crystal  space group  system  functional  theoretical band gap [eV]
trigonal Mg2Al2S2Se3  P-3m1  uniaxial strain ∥ [1-100]: -4.5%, transverse dimensions constant  r²SCAN+D3(BJ)  1.56
triclinic Mg3Zn3S2Se2Te2  P1  -  GGA-PBEsol  1.31